DFT results

HSE06 run on ZnO (zinc(II) oxide), V_O–Ga_Zn finished: E_bind for p-type limit, EF = Ev (energy cost of separating the pair) = -1.14 eV, E_bind for EF = Ev + Eg/2 (energy cost of separating the pair) = -1.14 eV, E_bind for n-type limit, EF = Ec (energy cost of separating the pair) = -0.41 eV, E_bind for neutral pair from neutral constituents (energy cost of separating the pair) = -0.41 eV
HSE06 run on InGaZnO4 (indium gallium zinc oxide) (space group P2/m, monoclinic), W_In–Sn_In, chemically ordered alloy (remark: Sn_In–W_In(+4) may not be converged; W_In(+3) may not be converged) finished: E_bind for p-type limit, EF = Ev (energy cost of separating the pair) = -0.88 eV, E_bind for EF = Ev + Eg/2 (energy cost of separating the pair) = -0.88 eV
r2SCAN run on β-gallia (space group C2/m, monoclinic), Ca_Ga–Al_Ga finished: E_bind for Al_Ga^× + Ca_Ga^• ⇌ (Al_Ga-Ca_Ga)^• (energy cost of separating the pair) = 0.65 eV, E_bind for Al_Ga^× + Ca_Ga^× ⇌ (Al_Ga-Ca_Ga)^× (energy cost of separating the pair) = 0.07 eV, E_bind for Al_Ga^× + Ca_Ga′ ⇌ (Al_Ga-Ca_Ga)′ (energy cost of separating the pair) = 0.05 eV
HSE06 run on HfZrO4 (space group Pc), La on Zr's site next to Y on Hf's site, an ordered alloy (remark: the host may rearrange around La_Zr–Y_Hf(+1); the host may rearrange around La_Zr(+1)) finished: E_bind for La_Zr^• + Y_Hf^× ⇌ (La_Zr-Y_Hf)^• (energy cost of separating the pair) = 0.84 eV
HSE06 run on 4H-carborundum, Ge_Si–Be_Si finished: E_bind for p-type limit, EF = Ev (energy cost of separating the pair) = 0.00 eV, E_bind for EF = Ev + Eg/2 (energy cost of separating the pair) = -0.01 eV, E_bind for n-type limit, EF = Ec (energy cost of separating the pair) = -0.01 eV, E_bind for neutral pair from neutral constituents (energy cost of separating the pair) = 0.00 eV
HSE06 run on anatase titania, H_i–Mg_Ti finished: E_bind for Mg_Ti′′ + H_i^• ⇌ (Mg_Ti-H_i)′ (energy cost of separating the pair) = 0.41 eV
r2SCAN run on monoclinic hafnium dioxide, La_Hf–Ba_Hf (remark: the host may rearrange around Ba_Hf–La_Hf(0); the host may rearrange around Ba_Hf(0)) finished: E_bind for Ba_Hf^× + La_Hf^× ⇌ (Ba_Hf-La_Hf)^× (energy cost of separating the pair) = 0.40 eV
PBE0 run on alpha-quartz silicon dioxide, N_O–B_Si finished: E_bind for B_Si^× + N_O^• ⇌ (B_Si-N_O)^• (energy cost of separating the pair) = 2.84 eV, E_bind for B_Si^× + N_O^× ⇌ (B_Si-N_O)^× (energy cost of separating the pair) = 1.73 eV, E_bind for B_Si′ + N_O^× ⇌ (B_Si-N_O)′ (energy cost of separating the pair) = 0.23 eV, E_bind for B_Si′ + N_O′ ⇌ (B_Si-N_O)′′ (energy cost of separating the pair) = -1.77 eV
PBE0 run on MgO (magnesia), H_i–N_O finished: E_bind for N_O^× + H_i^• ⇌ (N_O-H_i)^• (energy cost of separating the pair) = 0.88 eV, E_bind for N_O′ + H_i^• ⇌ (N_O-H_i)^× (energy cost of separating the pair) = 2.56 eV, E_bind for N_O′ + H_i′ ⇌ (N_O-H_i)′′ (energy cost of separating the pair) = -0.33 eV
HSE06 run on Si (elemental silicon), Sb_Si–As_Si finished: E_bind for As_Si^• + Sb_Si^• ⇌ (As_Si-Sb_Si)^•• (energy cost of separating the pair) = -0.56 eV, E_bind for As_Si^• + Sb_Si^• + e⁻ ⇌ (As_Si-Sb_Si)^• (energy cost of separating the pair) = -0.20 eV, E_bind for As_Si^• + Sb_Si^• + 2 e⁻ ⇌ (As_Si-Sb_Si)^× (energy cost of separating the pair) = 0.10 eV
r2SCAN run on rutile germanium oxide (space group P42/mnm, tetragonal), Al_Ge–Al_Ge finished: E_bind for Al_Ge′ + Al_Ge′ ⇌ (Al_Ge-Al_Ge)′′ (energy cost of separating the pair) = -0.38 eV
PBE0 run on AlN (aluminium nitride), Ti_Al–Si_Al finished: E_bind for Si_Al^• + Ti_Al^• ⇌ (Si_Al-Ti_Al)^•• (energy cost of separating the pair) = -0.55 eV, E_bind for Si_Al^• + Ti_Al^× ⇌ (Si_Al-Ti_Al)^• (energy cost of separating the pair) = 0.13 eV, E_bind for Si_Al^• + Ti_Al′ ⇌ (Si_Al-Ti_Al)^× (energy cost of separating the pair) = 0.71 eV
HSE06 run on alpha-aluminium oxide, V_O–N_O finished: E_bind for N_O^•• + V_O^•• ⇌ (N_O-V_O)^•••• (energy cost of separating the pair) = -0.22 eV, E_bind for N_O^• + V_O^•• ⇌ (N_O-V_O)^••• (energy cost of separating the pair) = 0.18 eV, E_bind for N_O^× + V_O^•• ⇌ (N_O-V_O)^•• (energy cost of separating the pair) = 0.43 eV, E_bind for N_O′ + V_O^•• ⇌ (N_O-V_O)^• (energy cost of separating the pair) = 1.47 eV, E_bind for N_O′ + V_O^• ⇌ (N_O-V_O)^× (energy cost of separating the pair) = 0.85 eV, E_bind for N_O′ + V_O^× ⇌ (N_O-V_O)′ (energy cost of separating the pair) = 0.24 eV
HSE06 run on HfSiO4 (space group I41/amd), La on Hf's site next to a vacancy of O finished: E_bind for La_Hf^× + V_O^•• ⇌ (La_Hf-V_O)^•• (energy cost of separating the pair) = 0.97 eV, E_bind for La_Hf′ + V_O^•• ⇌ (La_Hf-V_O)^• (energy cost of separating the pair) = 1.35 eV, E_bind for La_Hf′ + V_O^× ⇌ (La_Hf-V_O)′ (energy cost of separating the pair) = 0.64 eV, E_bind for La_Hf′ + V_O′ ⇌ (La_Hf-V_O)′′ (energy cost of separating the pair) = 0.44 eV, E_bind for La_Hf′ + V_O′′ ⇌ (La_Hf-V_O)′′′ (energy cost of separating the pair) = -0.49 eV
r2SCAN run on GaN (gallium(III) nitride), Ge_Ga–As_N finished: E_bind for As_N^× + Ge_Ga^• ⇌ (As_N-Ge_Ga)^• (energy cost of separating the pair) = 0.15 eV
r2SCAN run on cuprite (dicopper oxide), H_i–N_O finished: E_bind for N_O′ + H_i^• ⇌ (N_O-H_i)^× (energy cost of separating the pair) = 1.22 eV